First-principles data

compound; symmetry; functional; remark; result
CsLiMnTe2; I-4m2; HSEsol; not the ground state; minimum optical phonon frequency ω_min at the Γ point (imaginary modes negative) 50.60 cm-1
SrMg2Zn2; I4/mmm; DFT-PBEsol; -; electrical resistivity at 300 K 10.3 μΩ·cm
L12 LaPb3; Pm-3m; PET-OMAD-S (machine-learned potential); -; "polycrystalline shear modulus in the Voigt-Reuss-Hill approximation 8.71 GPa; Hill-averaged Young's modulus 24.53 GPa; second-order elastic constant C11 47.95 GPa; second-order elastic constant C12 42.83 GPa; second-order elastic constant C44 18.48 GPa; ν (Hill average) 0.408"
KSe; P63/mmc; PET-OMAD-S (machine-learned potential); -; formation energy from the elements -0.92 eV/atom